Computed values

| Crystal | Space group | System | Functional | Remark | V/N [Å³ per atom] |
|---|---|---|---|---|---|
| WSeTe | P-6m2, no. 187 | - | optB88-vdW | - | 23.7 |
| Ga8Sb7As | F-43m | - | SevenNet-l3i5 (machine-learned potential) | - | 28.6 |
| Na3InSe2 | Pmmm, no. 47 | under 0.5 GPa | r²SCAN | doubtful: the k-mesh, or the interpolation on it, may be too coarse | 30.5 |
| TiGeO4 | Cmmm | -0.8% biaxial strain in the (001) plane | optB88-vdW | - | 10.2 |